Q: What does hybrid DFT (HSE06) give for Cu2HgGeSTe2Se (Cm) (on the lattice of Cu2HgSiSTe2Se) (remark: doubtful)?
A: The computed band gap is 0.56 eV.

Q: What does DFT-LDA give for β-GaN (-1.5% strain applied along the [111] axis)?
A: The computed band gap is 2.05 eV.
In the lab, unstrained GaN (zincblende, F-43m) shows a band gap of 3.3 eV (0 K).

Q: What does HISS give for HfPtRhIn (F-43m)?
A: The computed band gap is 0.00 eV.

Task: estimate the hybrid DFT (HSE06) result for ZrCuIn (P6_3/mmc) (keeping the ZrAuIn lattice).
Answer: computed band gap 0.00 eV

Task: estimate the DFT-LDA result for TiMoNi (I4mm).
Answer: computed band gap 0.00 eV

Task: estimate the LDA+SOC result for Na2AcYS4 (P2/m).
Answer: computed band gap 2.20 eV

Q: What does r2SCAN+D3(BJ) give for SrCa3P2 (R-3m)?
A: The computed band gap is 0.00 eV.

Task: estimate the DD-r2SCANH result for Cs4SiGeS6 (Cm) (under 2 GPa).
Answer: computed band gap 4.88 eV

Task: estimate the hybrid DFT (HSE06) result for Rh2CdHg3 (Cmmm) (+3% strain applied along the [010] axis).
Answer: computed band gap 0.00 eV

Task: estimate the hybrid DFT (HSE06) result for Ir4NiSi2 (R-3m).
Answer: computed band gap 0.00 eV

Task: estimate the LDA+SOC result for B2 PdIn (+1.5% strain applied along the [111] axis).
Answer: computed band gap 0.00 eV
When unstrained PdIn (B2, Pm-3m) is measured, the band gap is 0 eV (a metal, no gap).

Q: What does DFT-LDA give for Ru2AlSi (Fm-3m) (uniaxial strain ∥ [110]: +1%, transverse dimensions constant)?
A: The computed band gap is 0.00 eV.

Task: estimate the evGW0@PBEsol result for HfSnO4 (I4_1/a).
Answer: computed band gap 4.89 eV

Q: What does PBE0 give for tetragonal GeO2 (under biaxial strain of +2% in the (110) plane)?
A: The computed band gap is 3.86 eV.
In experiments on unstrained GeO2 (rutile, P42/mnm), the band gap is 4.68 eV.

Q: What does hybrid DFT (HSE06) give for LaSc2NO2 (P-3m1)?
A: The computed band gap is 0.00 eV.

Task: estimate the DFT (r2SCAN) result for Nb10CoIr (C2/m).
Answer: computed band gap 0.00 eV

Task: estimate the hybrid DFT (HSE06) result for Cu2InAlSe4 (I-4) (under biaxial strain of -0.75% in the (001) plane).
Answer: computed band gap 1.51 eV

Q: What does HSE06+D3(BJ) give for Bi3AsSe6 (R3m) (+2% biaxial strain in the (0001) plane)?
A: The computed band gap is 0.43 eV.

Q: What does hybrid DFT (HSE06) give for InCu2Bi (Pm) (at 8 GPa)?
A: The computed band gap is 0.00 eV.

Task: estimate the rSCAN result for Ti3Ta2Zn (Cmmm).
Answer: computed band gap 0.00 eV

Task: estimate the hybrid DFT (HSE06) result for MgSe (P4_2/mnm) (under biaxial strain of +1.6% in the (100) plane).
Answer: computed band gap 3.52 eV
When unstrained MgSe (zinc blende, F-43m) is measured, the band gap is 4.05 eV (300 K).

Task: estimate the hybrid DFT (HSE06) result for Ba2CrNbS4O2 (I4/mmm) (remark: not the ground state).
Answer: computed band gap 1.15 eV

Q: What does DSH give for Y4Se3SCl4 (Fmm2) (+0.75% shear strain between [100] and [001])?
A: The computed band gap is 4.21 eV.

Q: What does AM05 give for CsNaLiTaS4 (I-4) (under 2 GPa)?
A: The computed band gap is 2.53 eV.